Ac2SnCl2 (P-3m1) | r2SCAN+rVV10 shifted to the HSE06 gap | refractive index at 589 nm (across c): 2.47 | refractive index at 589 nm (along c): 3.56
CuNi2Se4 (Cmmm) | r²SCAN | mean Bader basin volume (Cu): 14.3 Å³ | mean Bader basin volume (Ni): 10.6 Å³ | mean Bader basin volume (Se): 22.9 Å³
Tl2CaO2 (No. 166) | r2SCAN+rVV10 shifted to the HSE06 gap | refractive index at 589 nm (across c): 2.99 | refractive index at 589 nm (along c): 2.80
TiOF2 (titanium oxyfluoride) (No. 123) | r²SCAN | mean Bader charge (Ti): 2.47 e | mean Bader charge (O): -1.05 e | mean Bader charge (F): -0.71 e
LaAsO4 (I41/amd) | r²SCAN | electrons per atom (filled shells, As 4p): 1.2 | band centre from the valence band top (filled shells, As 4p): -4.11 eV | electrons per atom (filled shells, O 2p): 4.9 | band centre from the valence band top (filled shells, O 2p): -1.75 eV
C5H9N2NaO6 (No. 2) | r2SCAN+SOC | valence spin splitting: 0.00 meV | valence spin splitting coefficient α: 0.00 eV Å | conduction spin splitting: 0.00 meV | conduction spin splitting coefficient α: 0.00 eV Å
SeS (selenium monosulfide) (No. 70) | r2SCAN+rVV10 | electrons per atom (filled shells, Se 4p): 4.0 | band centre from the valence band top (filled shells, Se 4p): -3.46 eV | electrons per atom (filled shells, S 3p): 4.2 | band centre from the valence band top (filled shells, S 3p): -3.65 eV
PrAl2Si2 (P-3m1) | r²SCAN | field gradient Vzz (Al): -0.26 ×10²¹ V/m² | field gradient's asymmetry (Al): 0.00 | quadrupole coupling size (Al): 0.908 MHz | highest NQR line (Al): 0.272 MHz | field gradient Vzz (Si): -0.68 ×10²¹ V/m² | field gradient's asymmetry (Si): 0.00